- C<sub>3</sub>H<sub>4</sub>N<sub>2</sub> binding to [Rh(H<sub>2</sub>O)<sub>6</sub>]³⁺ in water (giving [Rh(C<sub>3</sub>H<sub>4</sub>N<sub>2</sub>)(H<sub>2</sub>O)<sub>5</sub>]³⁺ + H<sub>2</sub>O), ligand, in any protonation state: imidazole: DLPNO-CCSD(T)/CBS//B3LYP-D4 plus ωB97M-V/SMD solvation with no outer waters (remark: the same calculation in ωB97M-V/SMD missed its lab check; the method's mean absolute error on like measurements is 9.5 log units) log10 of the stability constant at 25 °C 14.9